| formula | system | method | remark | silicon partial atomic charge (IAO scheme, ground state) [e] |
|---|---|---|---|---|
| SiO2 on the basal planes of 4H-SiC | Si atom (bonded to 3 C at 1.85 to 1.88 Å and 1 P at 2.18 Å; bonded to the added P; 1.4 Å into the 4H-SiC from the interface at the C face (000-1) of 4H-SiC) at a C dangling bond (backed by three Si) with P in place of the C (charge 0; 0.3 Å into the 4H-SiC from the interface at the C face (000-1) of 4H-SiC) in a stack | hybrid DFT (HSE06) | one small model of the interface | 0.90 |
| SiO2-on-silicon system with (110) substrate orientation | Si atom (bonded to 3 O at 1.62 to 1.63 Å and 1 Si at 2.55 Å; 1.3 Å from the defect's centre; 5.3 Å into the amorphous SiO2 from the other interface) at an O vacancy (charge 0; 5.5 Å into the amorphous SiO2 from the interface) in a stack | hybrid DFT (HSE06) | one small model of the interface | 1.43 |
| SiO2-covered Si3N4 | Si atom (bonded to 1 O at 1.64 Å and 3 N at 1.75 to 1.78 Å; 3.6 Å from the defect's centre; 1.6 Å into the amorphous Si3N4 from the interface) at an N vacancy with added Cl (charge +2; 1.9 Å into the amorphous SiO2 from the interface) in a stack | hybrid DFT (HSE06) | one small model of the interface; atoms move off their sites | 1.54 |